{"formula": "SnGa12Mg6", "sg": "R-3, #148", "xc": "r2SCAN", "volume [Å³/atom]": 19.8}
{"formula": "GaZrY2N", "sg": "P4/mmm, #123", "xc": "r2SCAN", "volume [Å³/atom]": 20.0}